DFT results

Within r2SCAN meta-GGA, HgBeSe2 in I-42d is found to have an energy of formation of -0.57 eV/atom.
Within r2SCAN+rVV10, F6 In1 Sb1 in R$\bar{3}$, no. 148 is found to have an energy of formation of -2.42 eV/atom.
Co1 Fe6 Ge1 in R$\bar{3}$m, no. 166 was studied in r2SCAN meta-GGA, where its energy of formation equals -0.08 eV/atom.
Within r2SCAN meta-GGA, As1 Mg2 N3 in Cmc2$_{1}$, no. 36 is found to have an energy of formation of -0.66 eV/atom.